crystal & space group & functional & bulk modulus [GPa] \\
\hline
InAl2NAs2 & Cm & PET-MAD-S 1.6 (machine-learned potential) & 86 \\
Ba4PI5 & C2/m & PBEsol & 13 \\